{"compound": "ordered Ga0.7Al0.3", "space_group": "P-1, No. 2", "system": "neutral Ga vacancy defect (VGa) (site 1 of 4), 30-atom cell, Ga-rich", "method": "DFT-HSE06", "remark": "doubtful: it includes the strain energy of another functional's geometry", "formation energy E_f [eV]": 0.0}